First-principles data

| Compound | Symmetry | Case | Theory | Plasma energy in r2SCAN, with any correction for spin-orbit coupling [eV] |
|---|---|---|---|---|
| rhombohedral MgHfH4 | R-3m, No. 166 | spin-orbit: if heavy | the bands' velocities (r2SCAN, with PBEsol's spin-orbit correction) | 4.43 |
| hexagonal Sc3Sb2Te | P63/mmc, No. 194 | spin-orbit: if heavy | the bands' velocities (r2SCAN, with PBEsol's spin-orbit correction) | 2.76 |